Simulation summary

## K₆Te₅ (P31m, no. 157)
PBE results
heat of formation: -0.9 eV/atom